DFT results

PdGa$_5$/β-Ga$_2$O$_3$(100) interface | r²SCAN | specific interfacial energy: 1.05 J m-2
2D heterostructure WSeS/Mo$_x$W$_{1-x}$Se$_2$ (x = 0.75) | r2SCAN+rVV10 with HSE06 band edges (remark: this method failed a lab check: barrier for holes) | valence band offset ΔE$_v$ (positive if lower in WSeS): 0.357 eV
amorphous ZrO$_2$ with a crystalline W$_3$ZrC$_4$ metal gate, with 4.5 O/nm² at the interface | r2SCAN with HSE06 band edges (remark: a learned potential made the glass; doubtful) | Φ$_{Bp}$: 3.897 eV
Ag(111) on MgAl2O4(001) (spinel structure) | r2SCAN+rVV10 | film–substrate separation: 2.70 Å
BaPd(010) grown on BeAl$_2$O$_4$(010) | r2SCAN+rVV10 (remark: this method failed a lab check: work of separation) | W$_{sep}$: 1.43 J m-2
K(110) grown on YF$_3$(010) | r2SCAN+rVV10 | smallest cross-interface atomic separation: 2.64 Å | dipole potential step across the interface: 0.09 eV
Sc$_4$C$_3$(110)/LaOF(100) heterointerface | r2SCAN+rVV10 with HSE06 band edges | valence band offset ΔE$_v$ (positive if lower in LaOF): 3.98 eV | conduction band offset ΔE$_c$ (positive if lower in LaOF): -1.44 eV
BeSe(110)/KNdTe$_2$(0001) heterointerface | r2SCAN+rVV10 with HSE06 band edges (remark: 4f levels left out) | valence band offset ΔE$_v$ (positive if lower in KNdTe$_2$): -3.17 eV | conduction band offset ΔE$_c$ (positive if lower in KNdTe$_2$): -1.43 eV